First-principles data

| crystal | case | theory | result |
|---|---|---|---|
| NH2 on ruthenium(0001) with a Me-amd precoverage of 1.9 per nm² | 1.59 nm² cell, Me-amd: N,N'-dimethylacetamidinate | rev-vdW-DF2 | shortest N–Ru bond length between adsorbate and surface 2.12 Å; maximum N–H bond distance in the adsorbate 1.03 Å |
| NH2 adsorbed on Al/Ru-terminated RuAl(110) | - | rev-vdW-DF2 | shortest N–Ru bond length between adsorbate and surface 2.10 Å; N-H bond length of the adsorbed species 1.02 Å |